According to ωB97M-V/C-PCM//B3LYP-D4 with no outer waters, the aqueous equilibrium [Bi(NH3)5(H2O)2]³⁺ + NH3 ⇌ [Bi(NH3)6(H2O)]³⁺ + H2O (remark: the same calculation in ωB97M-V/SMD missed its lab check) has a binding constant expressed as log10 K at 25 °C of 1.2.
According to hybrid DFT (HSE06), C_Al in alpha-aluminum oxide in R3̄c (charge +2, spin 1/2, about C1 symmetry, nucleus: Al with 6 O at 1.86 to 2.02 Å, 2.02 Å from the atom with the most spin) has a ²⁷Al nuclear quadrupole coupling constant (NQCC) of 4.16 MHz, a η_EFG of 0.54, a Voronoi spin population of the atom of -0.005 electrons, a site-projected net spin of s character (PAW sphere) of -0.001 electrons, a N_p↑ − N_p↓ in the atom's PAW sphere of -0.003 electrons and an integrated d spin density inside the atomic PAW sphere of -0.001 electrons.
At the DFT (r2SCAN) level, an O atom (bonded to 1 In, 1 Ga and 1 Zn; 3.69 Å from the defect) at an O vacancy (charge +2; the missing O was bonded to 1 In, 1 Ga and 1 Zn; nearest metals In at 2.4 Å, Zn at 2.4 Å, Ga at 3.2 Å, Ga at 3.3 Å and In at 3.4 Å) in amorphous 1:3:2 indium-gallium-zinc oxide (remark: such values missed their lab check; a learned potential made the glass; includes a lasting rearrangement of the glass) shows a nuclear quadrupole coupling constant C_Q of ¹⁷O of 5.50 MHz and a quadrupolar asymmetry of 0.46.
According to transition-state theory on rev-vdW-DF2//r2SCAN+rVV10 (no better than guessing on published processes), the initial uptake of bis(cyclopentadienyl)dimethylhafnium after the inhibitor acetylacetone (enol) (100 Pa; a layer with a one-molecule gap in each cell wherever it stays) on bare W(110) vs. a-SiO₂ (4.1 OH/nm²) (precursor pressure of 10 Pa) (remark: this method missed its lab check on sticking probabilities; first steps on ideal surfaces, not a film's selectivity; one patch of a glass that a learned potential made; the limits are for a further step that takes 1 s or no time; the slab has a lower form; this approach missed its lab check on selectivity; uptake on W(110) is rough) has a lower bound on log10 of the ratio of uptake rates, W(110) to SiO₂, at 250 °C of -12.7, a lower bound on log10 of the ratio of uptake rates, W(110) to SiO₂, at 350 °C of -13.6, a maximum log10 ratio of uptake rates, W(110) over SiO₂, at 250 °C (upper bound) of 0.1 and a maximum log10 ratio of uptake rates, W(110) over SiO₂, at 350 °C (upper bound) of -0.5.
According to scalar-relativistic r2SCAN, an isolated pair of neutral Cd and Sb atoms (lowest electronic state found) has an E_HOMO at R = 1.4 Å of -5.55 eV, an E_HOMO at R = 1.5 Å of -5.35 eV, an E_HOMO at R = 1.6 Å of -5.20 eV, an E_HOMO at R = 1.8 Å of -4.94 eV, an E_HOMO at R = 2 Å of -4.71 eV and an E_HOMO at R = 2.2 Å of -4.50 eV.
According to DFT (PBEsol), the 180° domain wall on (110) in tetragonal KNbO3 (at -2% biaxial strain across the polar axis) (remark: the same calculation in r2SCAN+rVV10 missed its lab check) has a domain wall width (2ξ, tanh profile) of 2.9 angstrom.
At the r2SCAN+rVV10 level, the reaction Si-O + H2S → Si-SH + H-O of one molecule with one Si-O bond in amorphous SiO2 (at one 1.62 Å bond picked as typical, with the attacked Si bonded to 4 O, and the leaving O to 2 Si at an angle of 142° to the bond, in the product) (remark: a learned potential made the glass) shows a distance between the attacked Si and the leaving O of 2.54 angstrom, an interatomic distance from the attacked Si center to the S of the reacting molecule of 2.14 angstrom, a distance between the S of the molecule and the transferred H of 3.34 angstrom and a d(O_leaving–H_transferred) of 0.97 angstrom.
At the transition-state theory on ωB97M-V//PBE0-D3(BJ) level, the gas-phase reaction GaH2(OiPr) → GaH3 + Me2CO (remark: not checked against measurements; the saddle lies below the separated products) shows a log10 of the HPL rate constant k∞ in s⁻¹ at 200 °C of 0.5, a log10 of the HPL rate constant k∞ in s⁻¹ at 300 °C of 2.7 and a log10 of the HPL rate constant k∞ in s⁻¹ at 400 °C of 4.2.
At the PBEsol ΔSCF on r2SCAN+rVV10 geometries level, a surface O atom (bonded to 2 H and In; donating an H bond to O; 0.2 Å above the adsorbate-free surface's top heavy atom) beside reacted H2S (split into SH (on Zn) and H (on O)) on OH-terminated amorphous InGaZnO₄ (6.9 OH nm⁻²) (at a coverage of 0.86/nm²) (remark: its lab check passed, but had no case like this; one small patch, and a learned potential made the glass; the surface is metastable, as it has a lower form; other products may be lower) shows an E_B(O 1s) (adsorbate-free surface E_vac = 0, calibrated to one experimental line) of 538.19 eV and a ΔBE(O 1s) vs. the substrate peak of 3.55 eV.
According to r2SCAN+rVV10 on rescaled PBEsol geometries, the (110) face of CoSi₂ (cobalt disilicide) (CaF2 type, unreconstructed, vicinal of (111), intact Si-Co-Si terrace layer, 3rd lowest-energy edge (PBEsol, midpoint μ), min. CN = 4 at Co, ΔN_Si = −1 per period vs. bulk + terraces) (remark: not checked against measurements) has a surface energy (chemical potentials midway between the pure elements' limits) of 3.00 J/m^2.
According to HSE06 (relaxed in HSE06), an interstitial O2 molecule in amorphous In-Ga oxide (In:Ga = 1:5) (at a site beside a void where it rests at charge 0 as a triplet O2 molecule, with O bonded to no metal, and O bonded to no metal, Fermi level at the conduction band minimum, against O2 gas) (remark: a learned potential made the glass; not checked against measurements, and a related check on crystals missed; without dispersion; one site in one model; includes a lasting rearrangement of the glass) has an E_form, charge state -2 of -0.93 eV.
According to RPBE//rev-vdW-DF2, Al(CH₃CH(CH₃)O)I2(ad) dissociation to AlI₂(ad) + CH₃CH(CH₃)O(ad) over Al₃Ti(110) (Al termination) has a transition-state energy relative to the adsorbed reactant of 0.79 eV and an energy of the activated complex relative to the reactant in the gas phase of -0.75 eV.
At the r2SCAN+rVV10 level, a Ga₂S₃ monolayer in the α-In₂Se₃ structural family (under -2% biaxial strain, relaxed from a polar initial structure, fourfold-coordinated metal at the bottom and sixfold-coordinated metal on top) (remark: not checked against measurements) shows a VBM energy at 0.27 of the Γ→M path referenced to the vacuum level above of -7.010 eV and a CBM energy at the M point referenced to the top-surface vacuum level of -4.918 eV.
According to rev-vdW-DF2//r2SCAN+rVV10, octafluorocyclobutane adsorbed on bare Si(100), with buckled dimers (p(2×2)) (intact molecule, surface coverage 0.85 nm^-2) (remark: the same calculation in r2SCAN+rVV10 missed its lab check; at best metastable, as a reacted form is lower in r2SCAN+rVV10) has an adsorption energy, defined as E(adsorbate/surface) − E(surface) − E(free adsorbate) of -0.33 eV.
According to HSE06 on r2SCAN+rVV10 geometries, anatase TiO2 with 1 Sc for Ti and 1 F for O in 16 formula units (lowest arrangement found, stress-free, space group Pmm2) (remark: not checked against measurements) has a computed band gap E_g of 3.73 eV.
According to PBEsol + Boltzmann transport with a constant mean free path, Lu2 Pb1 Pd2 in P4/mbm (r2SCAN-relaxed structure) (remark: the same calculation in r2SCAN missed its lab check) has an apparent Hall density at T = 295 K based on the magnitude of the average R_H of 16.7 ×10²² cm⁻³ and a Hall mobility per nm of mean free path at 295 K of 0.263 cm² V⁻¹ s⁻¹.
According to LDA on r2SCAN geometries, the I1 stacking fault on (0001) in ZnS in P63mc (remark: not checked against measurements) has a fault energy per unit area of -9.4 mJ/m².
At the ωB97M-V/SMD//B3LYP-D4 level, the wet-etch reaction in which liquid water breaks the Si-Si bond of silicon modeled as a Si(SiH₃)₂(OH)-SiH₃ cluster (2 further explicit waters, in pure water, a second alternative to the lowest path found, direct path with no adduct) (remark: this method missed its lab check) shows a free energy of activation ΔG_act (25 °C, max. rise from reactants or any prior minimum) of 120.6 kJ mol⁻¹.
According to ωB97M-V/C-PCM//B3LYP-D4 with no outer waters and a literature proton hydration energy, the reaction of [Hf(OH)₄(H₂O)₂] with H₂PO₂⁻ and H⁺ in water to give [Hf(H₂PO₂)(OH)₃(H₂O)₂] and H₂O (ligand, in any protonation state: hypophosphite) (remark: not checked against measurements, and ωB97M-V/SMD's mean absolute error on binding constants is 8.1 log units) has a log_10 K (25 °C) of 13.7.
At the DFT (r2SCAN) level, a Ga atom (bonded to 4 O; 3.09 Å from the defect) at interstitial H (charge -1; as H on metal; nearest metals In at 1.8 Å, Ga at 2.1 Å, Ga at 3.1 Å, Ga at 3.4 Å and Ga at 3.7 Å) in non-crystalline In-Ga oxide of metal composition In:Ga = 1:2 (remark: such values missed their lab check; a learned potential made the glass; usually not the lowest form at this charge) shows a nuclear quadrupole coupling constant C_Q of ⁷¹Ga of -21.8 MHz and a quadrupolar asymmetry of 0.83.
At the DFT (r2SCAN) level, an extra O atom in amorphous Ru70Ta30 (in one cell, at the highest saddle of the easiest endless path, with nearby atoms Ta 1.96, Ta 1.97, Ru 2.12 Å away) (remark: a learned potential made the glass) shows an imaginary vibrational frequency of O in the fixed host (lowest of three modes) of 165 cm⁻¹, a partial-Hessian vibrational frequency (only the O atom displaced, middle of three modes) of 306 1/cm and a highest of the three O vibrational frequencies with host atoms fixed of 725 1/cm.
According to PW6B95-D3(BJ)//ωB97X-D3(BJ), the reactant complex of the gas-phase abstraction Ru(cymene)(tmm) + H → Ru(cyclo[C(CH(CH2)(CH3))CHCHC(CH3)CHCH])(tmm) + H2 (doublet; cymene: p-cymene, tmm: trimethylenemethane) (remark: not checked against measurements) has a 298 K enthalpy referenced to the isolated reactants of -1.4 kJ mol⁻¹.
According to r2SCAN+rVV10, t-phase Hf₀.₅Zr₀.₅O₂ (P42/nmc) with 6.25% Y (cation-site basis) and 1.56% compensating O vacancies (O-site basis) (in-plane cell vectors of the polar phase's (001) plane scaled by 0% biaxial strain, own orientation of lowest energy, one special quasi-random Hf₁₅Zr₁₅Y₂O₆₃ cell) (remark: the tetragonal cell is distorted, and is tetragonal only on average) has a Z*(Y), mean of 3.97 e, a Z*(Hf), mean of 5.23 e, a Z*(Zr), mean of 5.33 e and a Z*(O), mean of -2.64 e.
At the B3LYP-D4/C-PCM level, the second intermediate in the aqueous cleavage of the Si-O bond of Si(OSi(OH)3)F2-OSi(OH)3 (a cluster model of SiO2) by HF with H3O⁺ (3 further explicit waters, etchant at 1 mol/L, its parts already together, associative path; at this point: adduct) shows a Si-O bond distance (bond to the leaving group) of 1.974 angstrom.
According to LC-ωPBE-D3(BJ)/SMD//B3LYP-D4, the cleavage of the Ge-H bond in Ge(GeH₃)F₂-H (Ge cluster model) by aqueous HF₂⁻ (3 additional explicit H₂O, etchant at 1 mol L⁻¹, alternative pathway (associative) rather than the lowest found) (remark: this method missed its lab check; rough, as a constrained structure stands in for a saddle; ωB97M-V's barriers for Ge and SiGe are far above those from measured etch rates) has a free energy of activation ΔG_act (25 °C, max. rise from reactants or any prior minimum) of 128.0 kJ mol⁻¹.
According to DFT (r2SCAN), the (110) face of HfN (hafnium mononitride) in Fm3̄m (N site 1.52 Å under the highest surface atom, optimized 1×1 slab, 16.0 Å thick, cut between layers with spacing d = 1.60 Å, Hf + N termination at both top and bottom) (remark: r2SCAN probably overstates the clean faces' magnetism) has an atomic displacement along the outward surface normal from the bulk-truncated position of 0.05 angstrom, a lateral atomic relaxation from the bulk-truncated position of 0.00 angstrom, a QTAIM atomic charge of -1.96 e, a minimum N-Hf distance of 2.209 angstrom and a local magnetic moment of 0.01 μB.
At the ωB97X-D3(BJ) level, the gas-phase addition Nb((CH3)3CN)(N(CH3)2)3 + H2 → NbH((CH3)3CNH)(N(CH3)2)3 shows a singlet TS entropy relative to isolated reactants (T = 298 K, p = 1 bar) of -108.9 J/(mol K) and a change in zero-point energy on going from the free reactants to the singlet transition state of 8.4 kJ mol⁻¹.
At the ωB97M-V/C-PCM//B3LYP-D4 level, the aqueous cleavage of the Si-Si bond of Si(OH)3-SiH3 (a cluster model of silicon) by water (6 further explicit waters, in pure water, associative path) (remark: this method missed its lab check; the change with temperature is unreliable) shows a log₁₀(k_TST/s⁻¹) per bond (pure H₂O, 80 °C) of -2.7 and a log₁₀(k_TST/s⁻¹) per bond (pure H₂O, 160 °C) of -1.5.
At the RPBE//r2SCAN+rVV10 level, SiH4 adsorbed on clean Cu(111) surface (0.88 nm² surface unit cell) (remark: not checked against measurements) shows an adsorption energy of the intact molecule, negative when bound of 0.44 eV.
According to DFT (r2SCAN), O in an interstitial site of the Σ3 (111)[11̄0] symmetrical tilt boundary in CsCl-structured RuAl (areal solute density 1/0.62 nm⁻²) (remark: not checked against measurements; the fracture surfaces are metastable) has a Rice-Wang ΔW_sep per solute, no solute migration to a better surface site after cleavage (< 0 embrittling) of -1.28 eV, a change in the Griffith work of interfacial separation due to the solute (solute left at the site where cleavage finds it) of -0.33 J/m^2 and a free surface segregation energy of an interstitial solute relative to bulk RuAl, solute left in place on cleaving (< 0 when bound) of -1.90 eV.
According to transition-state theory on r2SCAN+rVV10, the reaction N-H* + Ru(EtCp)(dmpd) → N-Ru(EtCp)* + Hdmpd (Ru(EtCp)(dmpd) = (2,4-dimethylpentadienyl)(ethylcyclopentadienyl)ruthenium) on amorphous Si3N4 with 4.3 NH2 and 4.3 NH per nm² (1.16 nm² cell, gas at 10 Pa) (remark: this method missed its lab check on sticking probabilities; crowded by its periodic images; its edge-sharing tetrahedra may be unusually reactive; one patch of a glass that a learned potential made; the product can fall back, so it assumes a further step that takes 1 s; the saddle may be that of another motion; the slab has a lower form) has a lg(r_net / s⁻¹) per site, competing pathways excluded, T = 150 °C of -12.9, a lg(r_net / s⁻¹) per site, competing pathways excluded, T = 250 °C of -10.7, a lg(r_net / s⁻¹) per site, competing pathways excluded, T = 350 °C of -8.2 and a lg(r_net / s⁻¹) per site, competing pathways excluded, T = 450 °C of -6.4.
According to hybrid DFT (HSE06), Br on C's site in C in Fd-3m (with the pure elements as reservoirs) (remark: not checked against measurements) has a defect formation energy at mid-gap of 18.33 eV, a thermodynamically stable charge state at E_F = E_VBM + E_g/2 of 1 e, a formation energy in the +3 charge state with the Fermi level at the valence band maximum of 13.78 eV, a formation energy in the +2 charge state with the Fermi level at the valence band maximum of 14.17 eV, a formation energy in the +1 charge state with the Fermi level at the valence band maximum of 15.68 eV and a formation energy in the 0 charge state with the Fermi level at the valence band maximum of 18.71 eV.